crystal  symmetry  theory  remark  mixing enthalpy with respect to P$\bar{6}$2m MgLaAg and P$\bar{6}$2m MgYAg [meV atom⁻¹]
Ag$_{3}$La$_{2}$Mg$_{3}$Y  #38  DFT-PBEsol  doubtful  7.256